Q: What does r2SCAN give for Ba2Si3O8 [P21]?
A: The average on-site IFC (Ba) is 91 N/m, the average on-site IFC (Si) is 762 N/m and the average on-site IFC (O) is 326 N/m.

Task: estimate the HSE06 with spin–orbit coupling result for p-type conduction in Sn₅O₂(PO₄)₂ [P1̄].
Answer: (S²σ/τ)_max at room temperature 6.9 ×10¹⁰ W/(m K² s), (S²σ/τ)_max at T = 600 K 12 ×10¹⁰ W/(m K² s) and (S²σ/τ)_max at T = 900 K 18 ×10¹⁰ W/(m K² s)

Task: estimate the r2SCAN with spin–orbit coupling result for Pb₂O₃ [P2₁/c] (remark: The undoped crystal's own electrons and holes change the coefficient by 10 μV/K or more up to 10¹⁸ per cm³ at 900 K, and the second set's often at heavier doping and lower temperature too. Those values hang on the gap, and on giving electrons and holes the same relaxation time. r2SCAN usually makes a gap too narrow. HSE06 gives these bands a gap of 1.97 eV).
Answer: 900 K conductivity-to-relaxation-time ratio (undoped) 0.0028 ×10¹⁸ per Ω m s

Task: estimate the r2SCAN+U and HSE06 result for BaCoRhO₆ [P1].
Answer: electronic dielectric constant 8.92, ionic dielectric constant 9.67, n 2.99, linear birefringence 1.452, below-bandgap Fresnel reflectance 0.248 and high-frequency polarizability α_∞ 22.0 Å³ per formula unit